Simulation summary

ωB97M-V//ωB97X-D3(BJ) run on the gas-phase dissociative ionization e⁻ + MeCpH → C6H7⁺ (SMILES [CH2]C1=CC=CC1) + H + 2 e⁻, parent molecule: 1-methylcyclopentadiene finished: minimum energy thermochemically required for the reaction at 0 K = 10.37 eV
rev-vdW-DF2//r²SCAN+rVV10 run on (101) surface of α-cristobalite SiO2 with a single-silanol density of 4.9 nm⁻², etch step (*O)3GeF + HF(g) + H2O(g) → (*O)2GeF2 + *OH + H2O(g) (HF breaking the Ge-O back bond, with H2O as the proton's relay; Ge in place of the reacting Si atom), 1.63 nm² cell (remark: r2SCAN+rVV10 missed its lab check on barriers; a barrierless path may exist; a higher saddle may lie on the way; a lower path may exist; the saddle covers only a later part of the step; the saddle covers only part of the step) finished: reverse activation energy relative to the adsorbed products = 0.12 eV
RPBE//r²SCAN+rVV10 run on Si(111) covered by 1 ML Cl (one per top Si atom), etch step (*Si)2SiCl2 + F2(g) → (*Si)SiCl2F + *SiF (F2 breaking the Si-Si back bond; once the site has reacted with 1 Cl2), 1.15 nm² cell (remark: not checked against measurements; an adsorbed atom starts beneath the surface; includes the strain of a crowded layer) finished: adsorption energy of the unreacted molecule (negative = exothermic) = 0.08 eV, reaction energy relative to the separated reactants, at the most favorable site found = -6.71 eV
harmonic transition-state theory on rev-vdW-DF2 run on RuCl2(CO)3* + SiH3* → RuCl(CO)3* + SiH3Cl* on Ru/Si-terminated RuSi(110) (CsCl-type) (remark: this method missed its lab check on barriers; a lower path, on which other bonds change too, may exist; a much lower path may exist) finished: log10(kf/s⁻¹) at 200 °C, per site at unit coverages = -3.9, log10(kf/s⁻¹) at 300 °C, per site at unit coverages = -1.0, log10(kf/s⁻¹) at 400 °C, per site at unit coverages = 1.0, log10 of the reverse rate constant in s⁻¹ at 300 °C, per site at unit coverages = -5.3
LC-ωPBE-D3(BJ)/SMD//B3LYP-D4 with no outer waters run on aqueous conversion of [Hg(NO3)(H2O)5]⁺ (octahedral, singlet, ligand bound by 1 O) to [Hg(NO3)(H2O)4]⁺ (octahedral, singlet, ligand bound by 2 O), balanced by liquid water; ligand, in any protonation state: nitrate (remark: not checked against measurements) finished: ΔG°(25 °C) = -12.5 kJ mol⁻¹
HSE06 + Boltzmann transport with a constant mean free path run on Au2Ga2Sr (P4/nmm, #129), r2SCAN structure (remark: the same calculation in r2SCAN missed its lab check; the mean Hall coefficient's sign depends on the scattering that is assumed; so anisotropic that a polycrystal's value can lie far from the mean) finished: ordinary Hall coefficient for B ∥ a and ωcτ ≪ 1 at 295 K (RH < 0 for electrons) = 0.429 ×10⁻¹⁰ m³/C, ordinary weak-field Hall coefficient at 295 K with the field along the c axis (negative for electron-like carriers) = 0.197 ×10⁻¹⁰ m³/C, orientation-averaged normal Hall coefficient at 295 K (low field, negative for n-type conduction) = 0.352 ×10⁻¹⁰ m³/C
HSE06-D3//r²SCAN+rVV10 run on SiH2(NEt2)2 adsorbed on chlorinated monoclinic HfO2(-111), with 2.3 terminal Cl and 6.9 bridging Cl per nm², coverage 0.57 per nm², intact (remark: not checked against measurements) finished: adsorption energy (negative if bound) = -0.86 eV
PBE0-D3(BJ)/SMD//B3LYP-D4 with no outer waters run on the aqueous conversion of [Cu(CO3)(H2O)4] (distorted octahedral, doublet, ligand bound by 2 O) to [Cu(CO3)(H2O)3] (square pyramidal, doublet, ligand bound by 2 O), balanced by liquid water; ligand, in any protonation state: carbonate (remark: not checked against measurements) finished: ΔG°(25 °C) = -9.7 kJ mol⁻¹
RPBE run on the C40 VSi2(0001) / 7 atomic planes of Ta-terminated rock-salt TaN(111) / C40 VSi2(0001) junction, listed from the bottom up, matched at 3:7:3 surface cells, strained by up to 3.1%, each crystal's close-packed rows turned from the last one's by 18° then 18° (remark: the same calculation in r2SCAN missed its lab check; an idealized interface) finished: Wad (TaN/upper VSi2) = 4.16 J/m²
r²SCAN + a Boltzmann-Landauer line model run on polycrystalline bcc Mo interconnect line with a 1 nm nonconducting liner, trench twice as deep as wide, 295 K, diffuse walls, grains as long as the conductor is wide (remark: not checked against measurements; some of the line model's inputs missed their lab checks; the comparison may favor copper; the grain boundaries' resistance may not be converged) finished: resistance relative to a 2 nm-lined Cu line at a trench width of 10 nm = 1.36, resistance relative to a 2 nm-lined Cu line at a trench width of 20 nm = 1.99, resistance relative to a 2 nm-lined Cu line at a trench width of 50 nm = 2.53
TASK on r²SCAN geometries run on InGaZnO4 (R3m) with Zr on 6.25% of the Zn sites (7.7×10²⁰ cm⁻³), crystal with Ga and Zn in separate layers, periodic array of neutral dopants, at the undoped r2SCAN lattice, no spin-orbit coupling (remark: the same calculation in HSE06 missed its lab check) finished: calculated ΔEg (undoped host, same electron density, jellium background) = -0.039 eV, increase in the absorption threshold energy on adding the same number of electrons to the undoped host in jellium = 1.337 eV, optical effective mass for the same electron doping modelled by a uniform neutralising background instead of dopants = 0.503 mₑ, Drude plasma frequency of the pristine host with the same electron concentration and a uniform compensating background = 2.05 eV
HSE06 (partly with r²SCAN force constants) + T-matrix and Boltzmann transport run on zinc-blende BP (F-43m), Ti on B's site, charge +1, Ti relaxed off the site, no free-carrier scattering, 1e20 defects/cm³ (remark: the same calculation in r2SCAN missed its lab check on dopants that give free carriers; from a small supercell, whose images affect the defect strongly) finished: phonon thermal conductivity at 200 K = 257 W/mK, phonon thermal conductivity at 400 K = 121 W/mK, phonon thermal conductivity at 600 K = 87.4 W/mK